Computed values

r2SCAN meta-GGA gives an O atom (bonded to 2 In and 2 Zn; 3.70 Å from the defect) at an O vacancy (charge 0; the missing O was bonded to 1 In and 2 Zn; nearest metals Zn at 1.9 Å, In at 1.9 Å, Zn at 2.3 Å, Ga at 2.8 Å and Ga at 3.0 Å) in InGaZnO4 with an amorphous structure (remark: such values missed their lab check; a learned potential made the glass) a quadrupole coupling C_Q of ¹⁷O of 3.24 MHz and a field-gradient asymmetry η of 0.21.